tBuOH adsorbed on Si0.5Ge0.5(100)-(2×1), with one H on each dimer atom, coverage 0.82 per nm², intact; r²SCAN+rVV10 (remark: one random arrangement of the alloy; at best metastable, as a reacted form is lower in r2SCAN+rVV10); d_min(H_ads···Ge_surf), nonbonded 2.92 Å